Calculated properties

We ran PET-OMat-S (machine-learned potential) on MgZn3O4 (space group Pmm2, No. 25) ((001) in-plane biaxial strain of -3%) and found that its average volume per atom is 12 Å^3/atom.
We ran GGA-PBE on Sr2ZrPbO6 (space group P4mm, No. 99) and found that its volumetric mass density is 6.178 g cm⁻³, its mean distance to the closest neighbouring atom is 2.201 Å, its a is 4.204 Å, its cell parameter along the c axis is 8.664 Å and its mean bond length between the Pb site and its 6 nearest neighbours is 2.168 Å.
When GeSiO4 (space group Cmmm, No. 65) (-2% [100] uniaxial strain) is calculated with revPBE+D3(BJ), the strain-induced change in total energy is 5.588 meV/atom and the applied uniaxial stress (σ > 0 for tension) is -10.53 GPa.
We ran GGA-PBEsol on WMoO6 (space group Pmm2) (-0.75% uniaxial strain along [001]) (remark: doubtful: the gap is so narrow that the bands may be inverted) and found that its harmonic mean of the directional hole effective masses is 1.642 m_0.